Computed values

DFT (r2SCAN) gives Ba6In2O in P21/c a net spin moment of 0.10 Bohr magnetons per atom.
r2SCAN+rVV10 predicts that monoclinic InCeNa$_{2}$Se$_{4}$ in No. 10 has a net spin moment of 0.12 Bohr magnetons per atom.
DFT (r2SCAN) gives cubic CrNi$_{3}$Se$_{4}$ in No. 215 a net spin moment of 0.00 Bohr magnetons per atom.
r2SCAN+U predicts that orthorhombic FeCu$_{3}$O$_{6}$ in No. 65 has a net spin moment of 0.00 Bohr magnetons per atom.
DFT (r2SCAN) gives monoclinic NpGaPbO$_{5}$ in No. 15 a net spin moment of 0.25 Bohr magnetons per atom.
DFT (r2SCAN) gives Sr2AlZrS5 in Cmc21 a net spin moment of 0.04 Bohr magnetons per atom.
r2SCAN+U predicts that rhombohedral MnHf$_{4}$P$_{6}$O$_{24}$ in No. 148 has a net spin moment of 0.14 Bohr magnetons per atom.
DFT (r2SCAN) gives orthorhombic Ga$_{2}$TiZr in No. 47 a net spin moment of 0.00 Bohr magnetons per atom.